DFT-r2SCAN run on tetragonal VPd₉Ga₂ (P4/mmm, #123) finished: mean Bader basin volume V_Bader of V = 9.9 Å3, mean Bader basin volume V_Bader of Pd = 15.7 Å3, mean Bader basin volume V_Bader of Ga = 12.1 Å3
DFT-r2SCAN run on orthorhombic ScInGe (Cmcm, #63) finished: elastic stiffness constant C44 = 27.2 GPa, elastic stiffness constant C55 = 29.0 GPa, elastic stiffness constant C66 = 48.5 GPa
r2SCAN+U run on KHgCrF6 (P-31c) finished: calculated smallest valence-to-conduction band separation at the same k-point = 2.58 eV, calculated E_gap with SO coupling = 2.53 eV
r2SCAN+U shifted to the HSE06 gap run on tetragonal Mg₃₀ZnFeO₃₂ (P4/mmm, #123) finished: index of refraction at 589 nm for light polarized perpendicular to the c-axis = 1.75, refractive index at 589 nm for light polarized along c = 1.76